With DFT-r2SCAN, we obtain for Zn4Te3Se (No. 215) a CBM effective mass of 0.13 m0. Calculations on InSb3Se6 (No. 11) with r²SCAN+rVV10 yield a CBM effective mass of 0.25 m0. With DFT-r2SCAN, we obtain for MgBe2Se3 (Cmc21) a CBM effective mass of 0.50 m0. Calculations on YMoN3 (No. 15) with r²SCAN, over all directions yield a CBM effective mass of 1.64 m0. Calculations on MgGa2SnAs4 (No. 121) (carriers: electrons) with HSE06 with spin-orbit coupling where it matters, over all directions yield a CBM effective mass of 0.08 m0. Calculations on Ba2PrInSe5 (Cmc21) with HSE06 with spin-orbit coupling where it matters (remark: without spin-orbit coupling) yield a CBM effective mass of 0.25 m0. Calculations on HfSnO4 (P2/c) with r²SCAN+rVV10, without spin-orbit coupling, over all directions yield a CBM effective mass of 0.49 m0. With r²SCAN, without spin-orbit coupling, we obtain for GeIBr (No. 164) a CBM effective mass of 0.38 m0. Calculations on CaAl2Se2S2 (No. 166) with r²SCAN+rVV10, without spin-orbit coupling, over all directions yield a CBM effective mass of 0.24 m0. Calculations on Ag2MgSiS4 (No. 7) (carriers: electrons) with HSE06 with spin-orbit coupling where it matters, over all directions yield a CBM effective mass of 0.26 m0. With DFT-r2SCAN, we obtain for Lu2MgS4 thiospinel a CBM effective mass of 0.47 m0. With r²SCAN, without spin-orbit coupling, over all directions, we obtain for KCaBi (P4/nmm) a CBM effective mass of 0.20 m0.